Compound; Space group; Case; Theory; Result
trigonal Al2MoN4W; P3m1, #156; -; TASK; calculated energy gap 0.00 eV
orthorhombic AuLaS2; Pbcm, #57; La-site Zr (Zr_La), 1/8 substitution; hybrid DFT (HSE06); "calculated largest energy gap near the Fermi level 1.711 eV; calculated E_gap (HOMO-LUMO) 0.000 eV"
trigonal In2SSe; P3m1, #156; Se-site Te (Te_Se) (site 2 of 3), 1/9 substitution; r²SCAN+rVV10; substitutional energy 0.61 eV
tetragonal CrNb2; I4/mmm, #139; neutral interstitial B atom (B_i), periodic cell with 27 atoms; MVS; electronic DOS in a window of about ±0.4 eV centered on the Fermi energy 0.954 states/eV per atom